When HfO2 (phase not stated) is measured, the electron affinity is 2.5 eV. At the DFT-PBE level, monoclinic HfO2 (010) (10.4 Å thick) (remark: doubtful: the cell's symmetry or starting geometry may have kept it from a lower structure) shows an electron affinity of 1.97 eV.
Experiment gives the (10-10) surface of ZnO (P63mc) an electron affinity of 4.6 eV (single crystal, (10-10) face, sputtered and annealed, extrapolated to time zero after annealing, ARUPS). At the PBE+D3(BJ)+U level, wurtzite ZnO (10-10) (8.4 Å thick) shows an electron affinity of 4.62 eV.
At the WC level, Li2TaNbO6 (11-20) (R-3, #148) (10.4 Å thick) (remark: doubtful: the cells may differ in a second way, such as a distortion that only some of them made, so their differences needn't come from the stated change) shows an electron affinity of 3.66 eV.
At the RPBE+D3 level, InGaNSb (11-20) (P3m1, #156) (3.9 Å thick) shows an electron affinity of 3.08 eV.
According to DFT (LDA), c-Si (001) (H-capped slab of thickness 5.4 Å) has an electron affinity of 3.47 eV.
At the PBE+D3(BJ) level, a 2D sheet of ZrSnS4 (P2/m, #10) (4 monolayers) shows an electron affinity of 6.39 eV.
According to DFT (LDA), GeSc2Te4 (100) (I-4m2, #119) (5.9 Å thick) has an electron affinity of 4.46 eV.
According to DFT-r2SCAN, GeSnO4 (010) (Cmmm, #65) (6.6 Å thick) has an electron affinity of 6.12 eV.
Measurements on GaSe (phase not stated) find an electron affinity of 3.35 eV. According to PBE+D3(BJ), a sheet of beta-GaSe (P63/mmc) (1 layer) has an electron affinity of 3.80 eV.
Experiment gives Cs2O (R-3m) an electron affinity of 0.6 eV. At the DFT-PBE level, Cs2O (11-20) (R-3m, #166) (8.5 Å thick) shows an electron affinity of 1.44 eV.
At the DFT-PBE level, a sheet of HfZrN2Cl2 (R3m) (2 layers) (remark: doubtful) shows an electron affinity of 4.77 eV.
At the PBEsol+U level, CdZnSe2 (010) (Pmc2_1, #26) (14.4 Å thick) shows an electron affinity of 4.37 eV.
At the DFT-HSE06 level, the (11-20) surface of Be3ZnS2Te2 (R3m) (5.8 Å film) shows an electron affinity of 3.78 eV.
At the DFT (LDA) level, a 2D sheet of Ge2Sb2Se5 (P-3m1, #164) (1-layer) shows an electron affinity of 4.96 eV.
At the r²SCAN+D3(BJ) level, a 2D sheet of 4H-PbI2 (2 monolayers) shows an electron affinity of 3.72 eV.
According to rSCAN, a 2D sheet of GeTiO3 (R-3, #148) (2 monolayers) has an electron affinity of 4.07 eV.